formula, system, functional, remark, result
(0001)-oriented β-Si3N4 covered by NH2 and NH species at respective areal densities of 6.0 and 6.0 per nm², "etch step (*N)SiF3 + H(g) → *N• + SiHF3(g) (H• breaking the last Si-N back bond, from the Si side; once the site has reacted with 2 HF), 1.50 nm² slab model", r2SCAN+rVV10, -, zero-point correction to the adsorption energy before reaction 0.06 eV; zero-point correction to the reaction energy (from the separated reactants to the separated products) 0.16 eV
clean InP(111)A-(2×2) surface, "reaction Sb(CH3)3(g) → Sb(CH3)2* + CH3* (dissociative adsorption; Sb(CH3)2 goes to the P atom and CH3 to the In atom) at two bonded surface atoms (bare In and bare P), lateral cell area of 1.80 nm²", r2SCAN+rVV10, -, zero-point correction to the adsorption energy before reaction 0.04 eV; zero-point correction to the reaction energy (from the separated reactants to the product) 0.02 eV
low-cristobalite SiO2(101) carrying 4.9 single (Q³) SiOH groups per 100 Å², "reaction Mg-O-H* + ZnEt2 → Mg-O-ZnEt* + C2H6 (next cycle's ligand exchange; following O-H* + MgCp2 → O-Mg(C5H5)* + CpH and then O-Mg(C5H5)* + H2O → O-Mg(OH)* + CpH; the grafted Mg is bonded to two O and one OH of the surface), lateral cell size 1.63 nm²", r2SCAN+rVV10, includes a rearrangement of the surface; other bonds change too; the starting surface has a lower form, zero-point correction to the adsorption energy before reaction 0.10 eV
unmodified (-111) face of monoclinic-phase ZrO2, "etch step *ZrF + HF(g) → *ZrF-F + H (on 1 O), where F is shared with Zr (HF splitting its H-F bond; once the site has reacted with 1 HF), A = 1.33 nm² per surface cell", r2SCAN+rVV10, -, zero-point correction to the adsorption energy before reaction 0.06 eV; zero-point correction to the reaction energy (from the separated reactants to the product) 0.11 eV
GaN(0001):F (3 F per 4 top Ga), "etch step *GaF + HCl(g) → *GaF-Cl + H (on 1 N), where Cl is shared with Ga (HCl splitting its H-Cl bond), Ga site, starting bonds (Å): F 1.77, N 1.95, N 1.97, N 1.97, cell 1.05 nm²", r2SCAN+rVV10, the polar slab has an unscreened field, zero-point correction to the adsorption energy before reaction 0.04 eV